Computed values

rev-vdW-DF2 run on reaction Al(CH3CH(CH2)CH3)2(Cp)* → Al(CH3CH(CH2)CH3)2* + (Cp)* on Al-terminated γ-TiAl(110) (remark: this method puts whole depositions too far uphill) finished: energy of reaction with all species adsorbed separately = -0.72 eV